Computed values

Q: What does optB88-vdW//rev-vdW-DF2 give for CHCHC* dissociation into CHC* + CH* on the silicon-terminated (210) surface of TiSi (b < c < a setting) (remark: not checked against measurements)?
A: The reaction energy (each species adsorbed separately) is 0.61 eV.

Task: estimate the optB88-vdW//rev-vdW-DF2 result for the reaction Mo((CH3)3CN)2Cl2* + AlH3* → Mo((CH3)3CN)2Cl* + AlH3Cl* on Mo(110) (remark: this method puts whole depositions too far uphill; a bond is so stretched that an adsorbate may be little more than its pieces).
Answer: reaction energy (each species adsorbed separately) 0.41 eV

Task: estimate the optB88-vdW//r2SCAN+rVV10 result for the reaction O-H* + Ru(tmm)(CO)3 → O-Ru(CO)3(tmm·H)* (Ru(tmm)(CO)3 = tricarbonyl(trimethylenemethane)ruthenium) at a full inhibitor layer of butylphosphonic acid (bound by BuPO3H2 + OH* → PC4H10O3* + H2O; 1.4 per nm²), less one molecule per cell, on amorphous WO3 with 4.1 OH per nm² (a model of tungsten's native oxide) (1.46 nm² cell) (remark: not checked against measurements; one patch of a glass that a learned potential made).
Answer: reaction energy (from the separated reactants to the adsorbed products) -1.54 eV

Task: estimate the optB88-vdW//r2SCAN+rVV10 result for the reaction SiH3(NiPr2) → SiH2(NiPr2)* + H* (SiH3(NiPr2) = (diisopropylamino)silane) at a full inhibitor layer of butanethiol (bound by BuSH → C4H9S* + ½ H2; 5.7 per nm²), less one molecule per cell, on bare (0001) face of ruthenium (1.57 nm² cell) (remark: not checked against measurements; other bonds change too).
Answer: reaction energy (from the separated reactants to the adsorbed products) -0.86 eV

Q: What does HSE06-D3(BJ)//r2SCAN+rVV10 give for the reaction O-H* + MoCp2H2 → O-MoH(C5H5)2* + H2 (MoCp2H2 = bis(cyclopentadienyl)dihydridomolybdenum) on hydroxylated m-ZrO2(-111) slab carrying 4.5 bridging OH per nm² (1.33 nm² cell) (remark: not checked against measurements)?
A: The reaction energy (from the separated reactants to the adsorbed products) is -0.88 eV, the reaction energy (from the separated reactants to the separated products) is -0.70 eV and the desorption energy of the gaseous product is 0.18 eV.

Task: estimate the HSE06-D3(BJ)//r2SCAN+rVV10 result for the reaction Hhfac → hfac* + H* (by O-H scission; Hhfac = hexafluoroacetylacetone (enol)) on a-Al2O3 slab with 7.2 surface OH per nm² (1.11 nm² cell) (remark: not checked against measurements; one patch of a glass that a learned potential made; the path is probably at a poor site; the slab has a lower form).
Answer: reaction energy (from the separated reactants to the adsorbed products) -0.83 eV

Task: estimate the optB88-vdW//rev-vdW-DF2 result for the elementary step CH3CH(CH3)O* + * → CH3CHCH3* + O* on C54-TiSi2(111) with Si termination (remark: not checked against measurements).
Answer: reaction energy (each species adsorbed separately) -0.68 eV

Task: estimate the rev-vdW-DF2 result for RuH2(PF3)4* + H* → RuH(PF3)4* + H2* on Ru/Si-terminated CsCl-type RuSi(110) (remark: this method puts whole depositions too far uphill).
Answer: reaction energy (each species adsorbed separately) -0.06 eV